Simulation summary

r2SCAN run on Ca13Al14 [C2/m, #12], (10-1) surface, 2 Ca termination above Ca finished: isotropic part of the surface stress tensor (positive for tension) = 0.3 N/m
r2SCAN run on Ag2MgGeS4 [I-4, #82], (110) surface, a half-occupied layer of AgMg termination above S finished: isotropic part of the surface stress tensor (positive for tension) = 0.4 N/m
r2SCAN run on CaBi2O4 [C2/m, #12], (20-1) surface, BiO termination above O finished: isotropic part of the surface stress tensor (positive for tension) = -0.8 N/m
r2SCAN+U run on KMnF4·H2O [C2/c, #15], (11-1) surface, H termination above K finished: isotropic part of the surface stress tensor (positive for tension) = 0.4 N/m
r2SCAN run on Pd3Te2 [Cmcm, #63], (001) surface, a half-occupied layer of PdTe termination above Pd finished: isotropic part of the surface stress tensor (positive for tension) = 1.0 N/m
r2SCAN run on NaPt3B [P6/mmm], (0001) surface, ending in half a plane of Na over 3 Pt finished: isotropic part of the surface stress tensor (positive for tension) = 1.8 N/m
r2SCAN run on LaGa2Al2 [I4/mmm, #139], (112) surface, Ga termination above LaAl2 finished: isotropic part of the surface stress tensor (positive for tension) = 2.4 N/m
r2SCAN run on ZrNi4In [F-43m, #216], (100) surface, a half-occupied layer of Zr termination above 2 Ni finished: isotropic part of the surface stress tensor (positive for tension) = 1.8 N/m